Calculated properties

Crystal  System  Method  Remark  Intensity-weighted band center in the harmonic approximation [1/cm]
bare Ir(111)  band of the bend of CH bonded to two C and Ru (the 6th highest in wavenumber of 6 such; 3 modes per cell) at the reacting site after the step RuCp2 → Ru(C5H5)* + C5H5*, 1.0 nm² cell  GGA-PBEsol  such values missed their lab check in r2SCAN+rVV10; the product may have lower forms  773